When GaTiSbO6 (space group #163) is calculated with r2SCAN+rVV10, the calculated density is 6.02 g/cm³, the signed distance to the hull of all other phases (positive above) is 70 meV/atom and the cohesive energy per atom is 5.40 eV/atom. When Ca2WAl (space group Pmma) is calculated with r2SCAN meta-GGA (remark: the magnetic order is undecided), the magnetic moment per atom is 0.02 μB/atom. When Sc3Ni8Zn5 (space group #221) is calculated with r2SCAN meta-GGA, the calculated density is 7.48 g/cm³, the cohesive energy per atom is 3.90 eV/atom and the Fermi-level density of states is 0.615 per eV per atom. We ran r2SCAN+rVV10 on Sn2VO4F (space group #14) and found that its heat of formation is -2.11 eV/atom. We ran r2SCAN meta-GGA on KBC2O6 (space group #5) and found that its calculated density is 2.34 g/cm³, its signed distance to the hull of all other phases (positive above) is 17 meV/atom and its cohesive energy per atom is 5.77 eV/atom. We ran r2SCAN meta-GGA on BaCu3PSe5 (space group #11) and found that its calculated density is 4.83 g/cm³, its signed distance to the hull of all other phases (positive above) is 128 meV/atom and its cohesive energy per atom is 3.55 eV/atom. When Cu2Mg2O3 (space group #25) is calculated with r2SCAN meta-GGA, the largest atomic magnetic moment is 0.57 μB, the volume magnetization μ_0M is 0.00 T, the absolute spin polarisation at the Fermi level is 0.00 % and the energy of the lowest non-ferromagnetic order relative to the ferromagnetic state is -39 meV per magnetic atom. When AgPtAuO2 (space group C2/m) is calculated with r2SCAN meta-GGA, the magnetic moment per atom is 0.00 μB/atom. We ran r2SCAN meta-GGA on Al4Ge3 (space group P2/m) and found that its magnetic moment per atom is 0.00 μB/atom. When K5NaHg3PbSn2 (space group C2/m) is calculated with r2SCAN+rVV10, the heat of formation is -0.28 eV/atom. We ran r2SCAN meta-GGA on RbTiCdAs2 (space group #59) and found that its calculated density is 4.77 g/cm³, its signed distance to the hull of all other phases (positive above) is 79 meV/atom and its cohesive energy per atom is 3.12 eV/atom. When NiPd3Se (space group #4) is calculated with r2SCAN meta-GGA, the calculated density is 10.22 g/cm³, the signed distance to the hull of all other phases (positive above) is 87 meV/atom, the cohesive energy per atom is 3.98 eV/atom and the Fermi-level density of states is 0.55 per eV per atom.